Simulation summary

With PET-OMat-S (machine-learned potential), we obtain for IrRhCdGa (F-43m) a lowest zone-center optical phonon frequency (negative if imaginary) of 132.3 cm-1.
With WC, we obtain for BaHBrCl (Pm) (+1% biaxial strain in the (001) plane) a strain energy of 0.776 meV/atom and an average in-plane normal stress (+ tensile, − compressive) of 0.412 GPa.
With PBEsol, we obtain for Ca2AsI (R-3m) (on the lattice of Ca2PI) a mean nearest-neighbour distance of 2.960 angstrom and a mean bond length between the As site and its 6 nearest neighbours of 2.847 angstrom.
With HSE06, we obtain for Ba2ReH7 (Cm) (remark: without LO-TO splitting) a top zone-centre optical mode of 2015 cm-1.
Calculations on SrMgZn2Ga2 (P-3m1) with PET-OMAD-S (machine-learned potential) yield a lowest zone-center optical phonon frequency (negative if imaginary) of 62.63 cm-1.
With HSE06, we obtain for LiPd2Au9 (P-3m1) a bulk modulus K of 136 GPa.
With PBEsol, we obtain for AgSb (P21/m) a resistivity ρ at 300 K of 19.7 micro-ohm cm.
With PBEsol, we obtain for Ga7Sb5As2 (R3m) (at 4 GPa) (remark: without LO-TO splitting) a top zone-centre optical mode of 269 cm-1.
With rVV10, we obtain for HfZrBr8 (P2) a theoretical Eg of 2.62 eV.
With mBJ, we obtain for Rb3WO3F3 (R3) a theoretical Eg of 5.80 eV.
With PBEsol, we obtain for PdAgZn2 (Fm-3m) (remark: without LO-TO splitting) a top zone-centre optical mode of 180 cm-1.
In the lab, CuGaSe2 (I-42d) shows a band gap of 1.7 eV (chalcopyrite, 298 K). Calculations on chalcopyrite CuGaSe2 with r2SCAN yield a theoretical Eg of 0.56 eV.
With PBEsol+DMFT, we obtain for Y3CoZn2 (P4/mmm) a highest long-lived on-site d-electron moment in the paramagnetic (PM) phase of 0.503 μ_B, an instantaneous d-shell moment (maximum over sites) of 1.510 μ_B and a ratio of the quasiparticle effective mass to the band mass of 1.478.
With PBEsol, we obtain for Cs2SeF2Br4 (I4/mmm) a formation enthalpy of -1.49 eV/atom.
Calculations on Sn2SSeTe2 (Pm) with r2SCAN+D3(BJ) yield a formation enthalpy of -0.27 eV/atom.
Calculations on KRhSe2 (P-3m1) with HSE06 (remark: doubtful) yield a hole eff. mass (directional harmonic avg.) of 1.158 m0.